First-principles data

crystal & system & functional & remark & isotropic ¹³C hyperfine coupling a [MHz] & axial ¹³C hyperfine coupling b (A∥ = a + 2b) [MHz] & net spin on the atom (in its Voronoi cell) [electrons] \\
\hline
cubic diamond (C) & substitutional iron dopant ($\mathrm{Fe_{C}}$), charge -1, spin 1/2, about C3v symmetry, nucleus: C with 4 C at 1.49 to 1.55 Å, 2.64 Å from the atom with the most spin, mean of 3 alike & PBEsol on HSE06 geometries & - & 16.5 & 1.72 & 0.020 \\
β-SiC & rhodium-for-silicon substitution ($\mathrm{Rh_{Si}}$), 3C polytype, charge -1, spin 1, about Cs symmetry, nucleus: C with 4 Si at 1.87 to 1.89 Å, 4.78 Å from the atom with the most spin, mean of 4 alike & PBEsol on HSE06 geometries & the ground state is unsure & 12.4 & 0.68 & 0.017 \\